Calculated properties

When RuOF* → RuF* + O* on Ru(0001) precovered with 5.9 N/nm² (surface cell area 1.02 nm²) is calculated with rev-vdW-DF2, the length of the breaking Ru-O bond in the transition state is 2.23 angstrom, the transition-state imaginary-mode wavenumber with immobile slab atoms, sign dropped is 52 cm-1, the Bader charge on the adsorbate in the transition state (net) is -0.42 e and the ZPVE correction to the forward barrier height is -0.01 eV.